| formula | space group | case | method | remark | result |
|---|---|---|---|---|---|
| AlPd | P213, #198 | Pd_i defect | r²SCAN + dilute-defect thermodynamics | not checked against measurements | effective defect formation energy in the stoichiometric compound at low temperature 3.54 eV |
| bare Mo(110) | - | C atom (bonded to 3 H and Al, and to Mo of the surface; one of 3 alike) of intact adsorbed AlMe3, coverage 0.89 per nm² | RPBE ΔSCF on r²SCAN+rVV10 geometries | not checked against measurements; at best metastable, as a reacted form is lower | C 1s binding energy shift relative to C bonded to 3 H and Al in gas-phase trimethylaluminum, with the work function of the adsorbate-free surface added -1.49 eV |
| wurtzite ZnO containing 8.33 at.% magnesium relative to total cations | - | 0 GPa, Zn44Mg4O48 quasirandom supercell, single configuration | r²SCAN+rVV10 | the same calculation in HSE06 missed its lab check | calculated energy gap (counting any defect levels) 1.4 eV |
| a-Si3N4 surface bearing 4.3 NH2 groups and 4.3 NH groups per nm² | - | reaction N-H* + Hf(NMe2)4 → N-Hf(NMe2)3* + HNMe2 (Hf(NMe2)4 = tetrakis(dimethylamido)hafnium) at a full inhibitor layer of hexafluoroacetylacetone (enol) (bound by Hhfac + NH2* → C5HO2F6* + NH3; 1.7 per nm²), 10 Pa gas pressure, 1.16 nm² cell | transition-state theory on optB88-vdW//r²SCAN+rVV10 | not checked against measurements; its edge-sharing tetrahedra may be unusually reactive; one patch of a glass that a learned potential made; the slab has a lower form; with estimated vibrations | Arrhenius activation energy of the reaction from the adsorbed state at 250 °C 2.03 eV; log10 of the first-order rate constant for reaction of the adsorbed species, in s⁻¹, at 250 °C -10.9; log10 of the reactive sticking probability at 250 °C -21.6 |
| bimolecular oxidative-addition reaction between Co(CO)3(g) and H2O(g) producing CoH(OH)(CO)3(g) | - | - | CCSD(T)//ωB97X-D3(BJ) | the same calculation in ωB97M-V missed its lab check on activation energies; a large T1 diagnostic; its basis overbinds saddles with such heavy atoms, so the barrier is probably too low | ΔH‡ (298 K, doublet path, vs. separated reactants) 67.9 kJ/mol |
| atomic Cl on the (2×1)-reconstructed silicon (100) surface whose dimers each carry one OH and one H, with OH always on the same side of the row | - | surface coverage 0.85 /nm² | r²SCAN+rVV10 | a bond of the surface opens; some Bader basins are ill defined | net Bader charge of the adsorbate -0.79 e |
| bare monoclinic HfO2(-111) | - | ordered monolayer of the thiol C18H38S (R-SH → RS* + H*, R = octadecyl, H* on a surface anion), 4.58 molecules per nm², 2 per cell | BEEF-vdW on rev-vdW-DF2 geometries | not checked against measurements; protons moved, so the layer isn't quite the equation's product | grafting energy per molecule from the vapour onto the ungrafted surface (favourable when negative) -1.56 eV |
| wurtzite GaN containing 50 at.% indium relative to total cations | - | no applied stress, one quasirandom Ga24In24N48 supercell, single-domain homogeneous reversal by way of the h-BN-type structure | PBEsol | not checked against measurements | energy barrier for polarization reversal 364.4 meV per formula unit; end-point energy difference of the switching path (final minus initial) at fixed dopant arrangement 0.6 meV per formula unit; Ps along c (ΔP/2) 118.9 μC/cm² |
| adsorbed AlCl3 on Cu(111) | - | - | RPBE//rev-vdW-DF2 | the same calculation in rev-vdW-DF2 missed its lab check | surface binding energy of the adsorbate, Eb (negative if bound) -0.26 eV; reaction energy of formation from solid aluminum, gaseous HCl and gaseous H2 -3.15 eV |
| ferroelectric lithium metatantalate | R3c, #161 | Cu_Li defect | DD-RSH-CAM | less sure for a partly filled d or f shell; the carriers may be the host's own; a charge may not be stable; this method missed its lab check | (4+/3+) transition level above the valence band 0.77 eV; (4+/3+) transition level below the conduction band 5.85 eV; (3+/2+) triple donor level above the valence band 1.09 eV; (3+/2+) triple donor level below the conduction band 5.53 eV |
| α-Al2O3 | R-3c | C on O's site, charge 0, spin 1, about C2 symmetry, nucleus: C with 4 Al at 1.94 to 2.09 Å, part of the defect and with the most spin | HSE06 | - | ¹³C hyperfine tensor eigenvalue with the smallest absolute value -49.7 MHz; middle principal component of the carbon-13 HFC tensor (ordered by magnitude) 51.4 MHz; largest-magnitude principal component of the carbon-13 HFC tensor 57.8 MHz; core contribution to A_iso(¹³C) -77.6 MHz |
| wurtzite AlN with Mg on 8.33% of the cation sites and Si on 8.33% of the cation sites | - | (0001) film at +3% biaxial strain, one quasi-random Al40Mg4Si4N48 cell, single domain | LDA | not checked against measurements | piezoelectric constant e33 2.36 C/m²; piezoelectric constant e31 -0.50 C/m²; piezoelectric constant e15 -0.16 C/m²; thin-film piezoelectric stress constant e31,f (clamped) -1.51 C/m² |
| gaseous Nb(NEt2) | - | name: (diethylamido)niobium | binary-encounter-Bethe (BEB) theory on Hartree-Fock orbitals with an ωB97M-V threshold | not checked against measurements; Hartree-Fock's electronic state may differ from DFT's | total electron ionization cross section at 50 eV 18.6 Å²; total electron ionization cross section at 70 eV 19.3 Å²; total electron ionization cross section at 100 eV 18.5 Å²; total electron ionization cross section at 200 eV 14.5 Å²; total electron ionization cross section at 500 eV 8.40 Å²; total electron ionization cross section at 1000 eV 5.07 Å² |
| In-Ga-Zn oxide (amorphous, 1:1:2 metal atomic ratio) | - | H atom (neighbours Zn at 1.67 Å (which has 3 O), Zn at 1.68 Å (4 O); nearest O at 2.91 and 2.95 Å) at an O vacancy holding one H (charge 0; as H on metal; the missing O was bonded to 1 In and 2 Zn; nearest metals Zn at 1.8 Å, Zn at 2.2 Å, Zn at 2.8 Å, In at 3.0 Å and Zn at 3.3 Å) | HSE06 on r²SCAN geometries | a learned potential made the glass; it may ionize in a larger cell; this form is never the stable one in HSE06 | atomic s spin population ρs in the PAW sphere 0.006 electrons |
| gas-phase reaction cymene → cyclo[C(C(CH3)2)CHCHC(CH3)CHCH] + H | - | cymene: p-cymene | rev-vdW-DF2//PBE0-D3(BJ) | not checked against measurements | heat of reaction, ΔH, at 298 K 348.0 kJ/mol |
| amorphous In-Ga oxide (In:Ga = 3:1) | - | O atom (bonded to 3 In; 3.82 Å from the defect) at interstitial H (charge -1; as a hydroxyl; nearest metals In at 2.6 Å, Ga at 2.6 Å, In at 2.8 Å, In at 2.8 Å and In at 3.1 Å) | LAK on r²SCAN geometries | such values missed their lab check; a learned potential made the glass; it may ionize in a larger cell; metals trap two of the electrons, and in HSE06 such forms are almost never as stable as charge +1; includes a lasting rearrangement of the glass | NQCC C_Q for ¹⁷O 2.40 MHz |